First-principles data

A Cl atom (bonded to W, and to Si of the surface; one of 2 alike) of intact adsorbed WCl5 on bare NiSi(010), in the setting Pnma, whose b is the shortest axis (coverage 0.89 per nm²) was studied in r2SCAN+rVV10 (remark: the thin slab distorts; the surface is metastable, as it has a lower form; at best metastable, as a reacted form is lower), where its bond length Cl-W equals 2.62 Å, its bond length Cl-Si (to the surface) equals 2.22 Å and its height above the adsorbate-free surface's top heavy atom equals 2.0 Å.
A Cl atom (in Cl4W; bonded to W, and to Co of the surface; one of 3 alike) of the adsorbed product of the step WCl5 → WCl4* + Cl* on bare Co(0001) surface (at a coverage of 1.19/nm²) was studied in r2SCAN+rVV10 (remark: the program warned about the relaxation's electronic state; the product may have lower forms), where its bond length Cl-W equals 2.40 Å, its bond length Cl-Co (to the surface) equals 2.37 Å and its height above the adsorbate-free surface's top heavy atom equals 2.4 Å.